Simulation summary

Q: What does r2SCAN+rVV10 give for a short-circuited TiN(001)/PbTiO3(001)/TiN(001) heterostructure with PbTiO3 in the tetragonal P4mm phase (16 cation planes thick, ending in TiO2 below and PbO above, rock-salt TiN strained to fit the film, abrupt single-domain model, polarized toward the top interface, at the interface that the polarization points toward) (remark: not checked against measurements; the electrode is strained by up to 8.1%)?
A: The 2D density of Pb(film)···Ti(electrode) close contacts is 6.6 per nm², the length of the shortest contact between lead in the film and titanium in the electrode is 2.94 Å and the mean contact distance d(Pb_film–Ti_electrode) is 2.94 Å.